Simulation summary

copper cadmium phosphide (Cu2CdP8) in C2/c by r²SCAN+rVV10 -> shear modulus 28 GPa, Young's modulus 76 GPa
CaZrO3 in R-3 by DFT-r2SCAN -> shear modulus 63 GPa, Young's modulus 164 GPa; vs observed: CaZrO3 (Pnma): Young's modulus = 180 GPa (ceramic)
orthorhombic perovskite ScVO3 by r²SCAN+U -> shear modulus 82 GPa, Young's modulus 217 GPa
In4 N3 O1 in I-42m by r²SCAN+rVV10 -> shear modulus 43 GPa, Young's modulus 116 GPa
B2 C1 Zr2 in R-3m by DFT-PBEsol -> shear modulus 209 GPa, Young's modulus 486 GPa
scandium sulfide (ScS2) in C2/m by DFT-r2SCAN -> shear modulus 32 GPa, Young's modulus 79 GPa
Cd2 Cs4 Ge1 Si1 Te8 in Pca21 by r²SCAN+rVV10 -> shear modulus 9 GPa, Young's modulus 22 GPa
MnCu3 in P4/mmm by DFT-r2SCAN -> shear modulus 58 GPa, Young's modulus 152 GPa
Lu-Sc-Ir compound LuScIr2 in Fm-3m by DFT-r2SCAN -> shear modulus 54 GPa, Young's modulus 147 GPa
ErWB4 in P6/mmm by DFT-r2SCAN -> shear modulus 216 GPa, Young's modulus 503 GPa
scandium hafnium carbide (Sc2HfC2) in P-3m1 by r²SCAN+D4 -> shear modulus 71 GPa, Young's modulus 176 GPa
SrCuF4 in I4/mcm by r²SCAN+U -> shear modulus 27 GPa, Young's modulus 73 GPa